Calculations on CaInGaBi in Pmmm with r²SCAN+rVV10 yield a DOS at the Fermi level of 0.39 per eV per atom. With DFT-r2SCAN, we obtain for MnMgY$_{2}$C in P4/mmm a N_4d(E$_{F}$) of Y in states/(eV·Y atom) of 0.55, a N_3d(E$_{F}$) of Mn in states/(eV·Mn atom) of 0.34 and a N_2p(E$_{F}$) of C in states/(eV·C atom) of 0.12. With r²SCAN+rVV10, we obtain for BaAsN in C2/m a 5p orbital population per Ba atom (occupied states) of 6.0, a Ba 5p-band center vs. E$_{F}$ (occupied states) of -13.87 eV, a 4s orbital population per As atom (occupied states) of 1.8, an As 4s-band center vs. E$_{F}$ (occupied states) of -10.59 eV, a 4p orbital population per As atom (occupied states) of 4.0 and an As 4p-band center vs. E$_{F}$ (occupied states) of -2.63 eV. With DFT-r2SCAN, we obtain for NbYON$_{2}$ in P1 an electron band mass of 0.73 m₀.